Computed values

Formula & Case & Theory & Remark & Result \\
\hline
a-InGaZnO (In:Ga:Zn = 2:1:2) & Ga atom (bonded to 4 O at 1.81 to 1.86 Å), defect-free, quenched sample 3 & HSE06 on r2SCAN geometries & such values missed their lab check; a learned potential made the glass & nuclear quadrupole coupling constant C_Q of ⁷¹Ga -13.0 MHz \\
amorphous InGaZnO4 (cooled at 270 K/ps) & Ga atom (bonded to 5 O; 3.43 Å from the defect) at interstitial H (charge -1; as a hydroxyl; nearest metals Zn at 2.4 Å, Ga at 2.4 Å, Ga at 2.8 Å, Ga at 3.4 Å and Ga at 3.6 Å) & LAK on r2SCAN geometries & such values missed their lab check; a learned potential made the glass; metals trap two of the electrons, and in HSE06 such forms are almost never as stable as charge +1; includes a lasting rearrangement of the glass & nuclear quadrupole coupling constant C_Q of ⁷¹Ga 16.2 MHz \\
amorphous In-Ga-Zn oxide (In:Ga:Zn = 2:1:1) & Ga atom (bonded to 4 O; 2.66 Å from the defect) at interstitial H (charge -1; as a hydroxyl; nearest metals Ga at 2.4 Å, Ga at 2.7 Å, In at 2.7 Å, Ga at 2.8 Å and Ga at 3.1 Å) & LAK on r2SCAN geometries & such values missed their lab check; a learned potential made the glass; the structure isn't a minimum in HSE06; it may ionize in a larger cell; metals trap two of the electrons, and in HSE06 such forms are almost never as stable as charge +1 & nuclear quadrupole coupling constant C_Q of ⁷¹Ga 8.3 MHz \\
amorphous In-Ga-Zn oxide (In:Ga:Zn = 4:1:1) & Ga atom (bonded to 4 O; 2.07 Å from the defect) at an O vacancy (charge +2; the missing O was bonded to 3 In and 1 Ga; nearest metals Ga at 2.1 Å, In at 2.5 Å, In at 2.5 Å, In at 2.6 Å and Zn at 2.8 Å) & r²SCAN & such values missed their lab check; a learned potential made the glass; the sign means little, as η is near 1 & nuclear quadrupole coupling constant C_Q of ⁷¹Ga 20.4 MHz; EFG asymmetry parameter η 0.96 \\
a-InGaZnO (In:Ga:Zn = 1:1:4) & Ga atom (bonded to 4 O at 1.81 to 1.87 Å), defect-free, quenched sample 1 & r²SCAN & such values missed their lab check; a learned potential made the glass; the sign means little, as η is near 1 & nuclear quadrupole coupling constant C_Q of ⁷¹Ga 12.9 MHz; EFG asymmetry parameter η 0.92 \\
a-InGaO (In:Ga = 1:5) & Ga atom (bonded to 4 O; 3.71 Å from the defect) at interstitial H (charge +1; as a hydroxyl; nearest metals Ga at 2.4 Å, Ga at 2.5 Å, In at 2.7 Å, Ga at 2.8 Å and Ga at 3.0 Å) & HSE06 on r2SCAN geometries & such values missed their lab check; a learned potential made the glass & nuclear quadrupole coupling constant C_Q of ⁷¹Ga -13.4 MHz \\
a-InGaZnO (In:Ga:Zn = 4:2:3) & Ga atom (bonded to 4 O; 3.21 Å from the defect) at interstitial H (charge -1; as a hydroxyl; nearest metals Zn at 2.5 Å, In at 2.7 Å, In at 2.7 Å, In at 2.9 Å and Ga at 3.1 Å) & r²SCAN & such values missed their lab check; a learned potential made the glass; it may ionize in a larger cell; metals trap two of the electrons, and in HSE06 such forms are almost never as stable as charge +1; the sign means little, as η is near 1 & nuclear quadrupole coupling constant C_Q of ⁷¹Ga 9.3 MHz; EFG asymmetry parameter η 0.98 \\
a-InGaZnO (In:Ga:Zn = 1:1:2) & Ga atom (bonded to 4 O; 2.84 Å from the defect) at interstitial H (charge -1; as a hydroxyl; nearest metals Zn at 2.3 Å, Zn at 2.4 Å, In at 2.5 Å, Ga at 2.6 Å and Ga at 2.8 Å) & HSE06 on r2SCAN geometries & such values missed their lab check; a learned potential made the glass; it may ionize in a larger cell; metals trap two of the electrons, and in HSE06 such forms are almost never as stable as charge +1 & nuclear quadrupole coupling constant C_Q of ⁷¹Ga 16.8 MHz \\
a-GaZnO (Ga:Zn = 2:1) & Ga atom (bonded to 5 O; 3.85 Å from the defect) at interstitial H (charge +1; as a hydroxyl; nearest metals Ga at 2.2 Å, Ga at 2.3 Å, Ga at 2.6 Å, Ga at 2.8 Å and Ga at 3.4 Å) & HSE06 on r2SCAN geometries & such values missed their lab check; a learned potential made the glass & nuclear quadrupole coupling constant C_Q of ⁷¹Ga 17.0 MHz \\
a-InGaZnO (In:Ga:Zn = 3:2:1) & Ga atom (bonded to 6 O; 3.31 Å from the defect) at interstitial H (charge -1; as H on metal; nearest metals Ga at 1.6 Å, In at 2.5 Å, In at 2.7 Å, Ga at 3.2 Å and Ga at 3.3 Å) & r²SCAN & such values missed their lab check; a learned potential made the glass; usually not the lowest form at this charge; includes a lasting rearrangement of the glass & nuclear quadrupole coupling constant C_Q of ⁷¹Ga 9.8 MHz; EFG asymmetry parameter η 0.66 \\
a-InGaZnO (In:Ga:Zn = 2:3:1) & Ga atom (bonded to 5 O; 3.81 Å from the defect) at interstitial H (charge -1; as a hydroxyl; nearest metals Ga at 2.3 Å, Ga at 2.4 Å, Ga at 2.5 Å, In at 2.5 Å and In at 2.8 Å) & LAK on r2SCAN geometries & such values missed their lab check; a learned potential made the glass; it may ionize in a larger cell; metals trap two of the electrons, and in HSE06 such forms are almost never as stable as charge +1 & nuclear quadrupole coupling constant C_Q of ⁷¹Ga 15.3 MHz \\
amorphous Ga2O3 & Ga atom (bonded to 5 O; 2.41 Å from the defect) at interstitial H (charge -1; as a hydroxyl; nearest metals Ga at 2.4 Å, Ga at 2.4 Å, Ga at 2.8 Å, Ga at 3.2 Å and Ga at 3.4 Å) & HSE06 on r2SCAN geometries & such values missed their lab check; a learned potential made the glass; metals trap two of the electrons, and in HSE06 such forms are almost never as stable as charge +1; includes a lasting rearrangement of the glass & nuclear quadrupole coupling constant C_Q of ⁷¹Ga 6.0 MHz \\
a-InGaZnO (In:Ga:Zn = 10:1:1) & Ga atom (bonded to 6 O at 1.92 to 2.27 Å), defect-free, quenched sample 3 & r2SCAN with semicore states & such values missed their lab check; a learned potential made the glass & nuclear quadrupole coupling constant C_Q of ⁷¹Ga 20.2 MHz \\
a-InGaZnO (In:Ga:Zn = 1:3:6) & Ga atom (bonded to 4 O at 1.85 to 1.90 Å), defect-free, quenched sample 4 & HSE06 on r2SCAN geometries & such values missed their lab check; a learned potential made the glass & nuclear quadrupole coupling constant C_Q of ⁷¹Ga 23.3 MHz \\
a-GaZnO (Ga:Zn = 5:1) & Ga atom (bonded to 4 O at 1.82 to 1.86 Å) (the higher in coupling of 2 such), defect-free, quenched sample 2 & r2SCAN with semicore states & such values missed their lab check; a learned potential made the glass & nuclear quadrupole coupling constant C_Q of ⁷¹Ga 15.4 MHz \\
a-GaZnO (Ga:Zn = 1:2) & Ga atom (bonded to 4 O at 1.83 to 1.88 Å) (the highest in coupling of 3 such), defect-free, quenched sample 2 & r²SCAN & such values missed their lab check; a learned potential made the glass & nuclear quadrupole coupling constant C_Q of ⁷¹Ga 19.9 MHz; EFG asymmetry parameter η 0.68 \\